DFT (PBEsol) predicts that Cd<sub>4</sub>ZnSTe<sub>4</sub> in R3m, No. 160 has a directional harmonic mean hole mass ⟨1/m<sub>h</sub>*⟩⁻¹ of 0.141 m_0, a G<sub>VRH</sub> of 15.91 GPa, a VRH Young's modulus of 42.71 GPa, an elastic stiffness c11 of 69.67 GPa and an elastic stiffness c12 of 33.34 GPa.

optPBE-vdW predicts that NaLaIn2I6 in No. 146 has a directional harmonic mean hole mass ⟨1/m<sub>h</sub>*⟩⁻¹ of 1.727 m_0.

DFT (PBEsol) gives Be<sub>2</sub>HgZnTeSe<sub>3</sub> in Cm, No. 8 (-0.8% biaxial strain parallel to (001)) a directional harmonic mean hole mass ⟨1/m<sub>h</sub>*⟩⁻¹ of 0.254 m_0, a strain energy per atom of 1.021 meV/atom and a mean in-plane stress σ<sub>∥</sub> (positive = tensile) of -0.885 GPa.

r²SCAN+rVV10 gives MgCu<sub>2</sub>F<sub>12</sub> in P-4m2, No. 115 (under 2 GPa pressure) a directional harmonic mean hole mass ⟨1/m<sub>h</sub>*⟩⁻¹ of 1.744 m_0.

AM05 predicts that RbTaP<sub>2</sub>O<sub>8</sub> in C2/m, No. 12 (under uniaxial strain of +0.5% in the [001] direction) (remark: doubtful) has a directional harmonic mean hole mass ⟨1/m<sub>h</sub>*⟩⁻¹ of 3.576 m_0.

mBJ predicts that Sr<sub>4</sub>CuAuAs<sub>2</sub> in P4/mmm, No. 123 has a directional harmonic mean hole mass ⟨1/m<sub>h</sub>*⟩⁻¹ of 0.139 m_0.

r2SCAN meta-GGA predicts that ordered W<sub>0.5</sub>Mo<sub>0.5</sub>O<sub>3</sub> in R3m, No. 160 (-1% biaxial strain parallel to (0001)) (remark: doubtful) has a directional harmonic mean hole mass ⟨1/m<sub>h</sub>*⟩⁻¹ of 1.652 m_0.

r2SCAN meta-GGA gives CsK<sub>2</sub>Au<sub>3</sub>C<sub>6</sub> in C2/m, No. 12 a directional harmonic mean hole mass ⟨1/m<sub>h</sub>*⟩⁻¹ of 0.709 m_0.

rSCAN predicts that RbMgAs in P4/nmm, No. 129 has a directional harmonic mean hole mass ⟨1/m<sub>h</sub>*⟩⁻¹ of 0.650 m_0.

HSE06 hybrid DFT predicts that AuBiS in P1 (remark: doubtful) has a directional harmonic mean hole mass ⟨1/m<sub>h</sub>*⟩⁻¹ of 0.520 m_0.

r²SCAN+D3(BJ) predicts that CaMgTi<sub>4</sub>O<sub>10</sub> in Amm2, No. 38 (under uniaxial strain of -0.5% in the [001] direction) has a directional harmonic mean hole mass ⟨1/m<sub>h</sub>*⟩⁻¹ of 2.467 m_0, a strain energy per atom of 0.112 meV/atom and a σ<sub>uniaxial</sub> (tensile > 0) of -0.529 GPa.

HSE06 hybrid DFT gives K<sub>2</sub>CN<sub>2</sub> in C2/m, No. 12 (remark: doubtful) a directional harmonic mean hole mass ⟨1/m<sub>h</sub>*⟩⁻¹ of 3.020 m_0.